Simulation summary

When the band of the Zn-O stretch of OH bonded to Zn (mixed with the Zn-O stretch of O bonded to Si and Zn; motion of the slab's own bonds; one mode per cell) at the reacting site before the step Zn-O-H* + Hf(NMe2)4 → Zn-O-Hf(NMe2)3* + HNMe2 (earlier: ZnMe2 binds at O-H and loses Me as CH4, then H2O replaces the grafted group's Me with OH, releasing CH4) on low-cristobalite SiO<sub>2</sub>(101) (single-silanol coverage: 4.9 nm⁻²) (1.6 nm² surface cell) is calculated with r2SCAN+rVV10, the ⟨d⟩ of the stretching bonds is 1.807 angstrom and the Cartesian force constant of the bonded pair projected onto the bond axis is 17.8 eV/Å².